[HSE06] Sr2GaNbO6 (I4/m), W on Nb's site: (+1/0) charge transition level above the VBM = 3.76 eV, (+1/0) charge transition level below the CBM = 1.20 eV, (0/-1) charge transition level above the VBM = 4.33 eV, (0/-1) charge transition level below the CBM = 0.63 eV
[r2SCAN+rVV10] rhombohedral SrCaNiGa (R3m, rhombohedral): volume per atom = 29.0 Å3/atom